DFT results

compound, symmetry, system, theory, remark, result, experimental value
hexagonal BaTiO3, P63/mmc, "S substituting for O (site 1 of 2), 1 in 18", DD-RSH-CAM, -, theoretical largest spacing between adjacent energy levels near the Fermi level 2.792 eV; theoretical E_LUMO − E_HOMO 2.792 eV, "undoped BaTiO3 (P4mm): band gap = 3.05 eV (ceramic, 298 K)"
Nb8Au, I4/mmm, "(110) facet, 20.5 Å thick", DFT (LDA), -, work function 4.29 eV, -
Y2Cu4Al3Ga, Amm2, -, PET-OMAD-S (machine-learned potential), -, K_0 87 GPa, -
Sr3Mn2FeO9, P3m1, -, DFT (r2SCAN), -, a-axis lattice constant 5.387 Å; cell length c 6.592 Å, -
ScTaO4, P2/m, "neutral Sc vacancy, 24-atom cell", r²SCAN+D3(BJ), -, total magnetic moment per cell 3 μ_B; largest local magnetic moment (spin contribution) 0.398 μ_B, -
LaAu2ZnAl, I-4m2, "(100) facet, 8.4 Å thick", DFT-PBEsol, -, γ_surf 1.23 J m-2, -
SrMgPd2Hg, F222, -, DFT (r2SCAN), -, a-axis lattice constant 6.030 Å; lattice constant b 6.035 Å; cell length c 12.25 Å; density ρ 7.827 g cm⁻³; mean NN distance 2.819 Å; average distance between Sr and its 8 nearest neighbours 3.295 Å, -
Mg3Cd3S2Se4, P3m1, "neutral Se-on-S antisite (next to 4 Mg), 36-atom cell, from the pure elements", rMS-RPBEl, doubtful: it includes the strain energy of another functional's geometry, defect formation energy 0.31 eV, -
BiSb3S6, P21/m, "Ge(Sb) (site 1 of 3), 1 out of 12", r²SCAN+rVV10, -, theoretical largest spacing between adjacent energy levels near the Fermi level 0.922 eV; theoretical E_LUMO − E_HOMO 0.000 eV, -
Nb2WMo2S10, -, "Re(Mo) (site 2 of 2) in a sheet, 1 out of 4", hybrid DFT (HSE06), -, theoretical largest spacing between adjacent energy levels near the Fermi level 1.369 eV; theoretical E_LUMO − E_HOMO 0.000 eV, -
Sr2FeNiO6, Fm-3m, "neutral Ni vacancy, 40-atom cell", hybrid DFT (HSE06), -, DOS within ~0.4 eV of E_F 0.323 states/eV per atom; total magnetic moment per cell 16.34 μ_B; largest local magnetic moment (spin contribution) 3.306 μ_B, -
MoIr2, Cmcm, -, PET-OMat-S (machine-learned potential), -, formation energy from the elements -0.35 eV/atom, -
Hf3ZrC3N, Cm, "neutral V(C) (site 3 of 6), supercell size: 48 atoms, reference: pure elements", hybrid DFT (HSE06), doubtful: it includes the strain energy of another functional's geometry, defect formation energy 1.90 eV, -
Cs2ZnSi, Cmcm, -, DFT (r2SCAN), -, formation energy from the elements -0.09 eV/atom, -
W2S3Se, Imm2, "neutral Se(W) (next to 4 S and 2 Se), supercell size: 24 atoms, reference: pure elements", rVV10, -, defect formation energy 5.63 eV, -
Ag3TaSe2Te2, Cmm2, "Br(Te), 1 out of 8", DFT (r2SCAN), -, a-axis lattice constant 8.773 Å; lattice constant b 9.335 Å; cell length c 6.249 Å; mean distance between the dopant and its 4 nearest neighbours 2.893 Å; relative change in mean atomic volume 0.801 %, -